Calculated properties

DFT-r2SCAN predicts that LiPdH (P4/mmm) has an energy above competing phases of 17 meV/atom and a states at Fermi level of 0.14 per eV per atom.

DFT-r2SCAN gives PtBeZn (#129) an energy above competing phases of 84 meV/atom.

DFT-r2SCAN gives BaCdS₂ (#62) an energy above competing phases of 17 meV/atom.

r2SCAN+rVV10 gives La2H5 (R-3m) an energy above competing phases of 23 meV/atom and a states at Fermi level of 0.13 per eV per atom.

DFT-r2SCAN predicts that Sc₅Tl₃ (#193) has an energy above competing phases of 9 meV/atom.

DFT-r2SCAN predicts that Na3H(OH)2 (Cm) has an energy above competing phases of 27 meV/atom.

r2SCAN+D4 gives Bi₂PtTeSe₄ (#156) an energy above competing phases of 38 meV/atom.

r2SCAN+D4 predicts that Bi₄HgS₂I₂ (#12) has an energy above competing phases of 61 meV/atom.

DFT-r2SCAN predicts that K2TeSe2 (Cmc21) has an energy above competing phases of -37 meV/atom.

r2SCAN+rVV10 gives MgBe2Cl6 (C2/c) an energy above competing phases of 40 meV/atom.

DFT-r2SCAN predicts that KPt7(CN)15 (C2) has an energy above competing phases of 199 meV/atom.

DFT-HSE06 predicts that LiTaO2 (P63/mmc) has an energy above competing phases of -33 meV/atom.

DFT-r2SCAN predicts that AgGaGeSe₄ (#82) has an energy above competing phases of 36 meV/atom and a cohesive energy of 3.23 eV/atom.

r2SCAN+D4 predicts that Lu2(CN2)Cl4 (C2/m) has an energy above competing phases of 96 meV/atom.

DFT-r2SCAN gives CsNbN₂ (#122) an energy above competing phases of -239 meV/atom.

DFT-r2SCAN predicts that Li₂Ag₅In (#139) has an energy above competing phases of 12 meV/atom and a states at Fermi level of 0.24 per eV per atom.

r2SCAN+rVV10 predicts that RbNbS₃ (#36) has an energy above competing phases of 5 meV/atom.

DFT-r2SCAN gives KLiO (#64) an energy above competing phases of 8 meV/atom.

DFT-r2SCAN predicts that YBiMoO₆ (#29) has an energy above competing phases of 22 meV/atom.

DFT-r2SCAN gives Ba5Nb8O18 (P4/mmm) an energy above competing phases of 14 meV/atom, a cohesive energy of 6.59 eV/atom and a states at Fermi level of 0.27 per eV per atom.

r2SCAN+rVV10 gives Si₂P₄O₃F₂ (#4) an energy above competing phases of 37 meV/atom.

DFT-r2SCAN gives AcNiSn2 (Cmcm) an energy above competing phases of -32 meV/atom and a states at Fermi level of 0.45 per eV per atom.

DFT-r2SCAN predicts that Li3NiNCl (Pmm2) has an energy above competing phases of 33 meV/atom.

DFT-r2SCAN predicts that LiOs₂Be₇Si₂ (#160) has an energy above competing phases of 36 meV/atom and a states at Fermi level of 0.32 per eV per atom.